DFT results

We ran LAK on TaMoNi6 (space group P-6m2) (at 2.5 GPa) and found that its density of states within about 0.2 eV of the Fermi level is 0.621 states/eV per atom. When calcium titanate (CaTiO3) (space group R-3) is calculated with PBE (remark: doubtful), the hole mass (harmonic mean over directions) is 2.356 m_e. When ZrVC2 (space group P4/mmm) ((001) plane strained biaxially by +1.5%) is calculated with PBEsol, the volume is 11.1 Å³/atom. When a two-dimensional structure of Cu2Ga2SSe3 is calculated with PBEsol (remark: doubtful), the work function is 5.41 eV. We ran MACE-MPA-0 (machine-learned potential) on HfVSn2S8 (space group C2/m) and found that its bulk modulus is 42 GPa. We ran SevenNet-0+D3(BJ) (machine-learned potential) on MgZnSc4O8 (space group F-43m) (remark: without LO-TO splitting) and found that its top optical phonon is 613 cm-1. When Li2TaNbO6 (space group Pmm2) is calculated with SCAN (remark: doubtful: it includes the strain energy of another functional's geometry), the energy of formation is -2.84 eV/atom. When NiAl2 (space group Immm) is calculated with r2SCAN, the volume is 13.1 Å³/atom.